First-principles data

Fe5Ir3 [R-3m] | r2SCAN+rVV10 (remark: the magnetic order is undecided) | magnetic moment per atom: 2.0 μB/atom
V₅Si₃N [P6₃/mcm, #193] | G0W0 from r2SCAN | G0W0 quasiparticle lifetime of electrons 2 eV above the Fermi level: 3.5 fs | G0W0 electron inelastic mean free path at 2 eV: 0.5 nm | G0W0 electron inelastic mean free path at 5 eV: 0.3 nm | G0W0 hole lifetime at 2 eV: 5.3 fs | hole λ_inel (2 eV, G₀W₀): 1.0 nm
Tl₂Cu₂ZrTe₄(101) [C2/m, #12] | r2SCAN+rVV10 | surface energy per unit area: 0.4 J/m²
Rh5Pt2 [C2/m], (111) surface | DFT-r2SCAN | surface energy per unit area: 2.4 J/m²
Ge₃Te₄ [R3m, #160] | DFT-r2SCAN | magnetic moment per atom: 0.0 μB/atom
La₄Te₇ [P4̄b2, #117] | r2SCAN+rVV10 | bulk modulus B: 50 GPa
wurtzite-derived Mg2SbN3 [Cmc21], gap: HSE06, wavelength: 775, thickness: 500 | DFT-r2SCAN | theoretical Kane energy parameter of the lowest vertical band-to-band transition: 3.08 eV
Ni2GaS3 [Cc] | DFT-PBEsol | bulk modulus B: 104 GPa
La₃O₃Se [R3̄, #148] | DFT-r2SCAN | bulk modulus B: 84 GPa
Ag₂MgGeTe₄ [I4̄2m, #121] | DFT-r2SCAN | lattice thermal conductivity along the a axis at 300 K from the Boltzmann transport equation with r2SCAN: 1.23 W/(m K) | lattice contribution to the thermal conductivity along b at 300 K (Boltzmann transport, r2SCAN meta-GGA): 1.23 W/(m K) | κph ∥ c (300 K, BTE, r2SCAN): 0.88 W/(m K) | mean free path above which phonons carry half of the heat at 300 K (Boltzmann transport, r²SCAN): 25.7 nm | average lattice thermal conductivity κL at 300 K without isotope scattering (Boltzmann transport equation, r2SCAN): 1.13 W/(m K) | four-phonon contribution to the total scattering rate of heat-carrying phonons at 300 K (BTE, r2SCAN): 26.1 %
Sr5Si2P [I4/mcm] | DFT-r2SCAN (remark: the magnetic order is undecided) | largest atomic magnetic moment: 0.05 μ_B | net magnetization: 0.05 T | magnitude of the spin polarization at the Fermi level: 22 %
LaPd₄In₂ [I4/mmm, #139] | DFT-r2SCAN | bulk modulus B: 117 GPa
LiPF₆·3H₂O(303̄1) [P6₃mc, #186] | r2SCAN+rVV10 | surface energy per unit area: 0.3 J/m²
magnesium metaborate [C2/c, #15] | DFT-HSE06 | theoretical minimum vertical gap between the valence and conduction bands: 9.00 eV
dolomite-type SrMg(CO₃)₂ | DFT-HSE06 | theoretical minimum vertical gap between the valence and conduction bands: 7.27 eV
Zr5CSb3 [P63/mcm] | the bands' velocities (r2SCAN, with PBEsol's spin-orbit correction) | unscreened free-carrier plasma energy (r2SCAN meta-GGA, any SOC correction included): 2.04 eV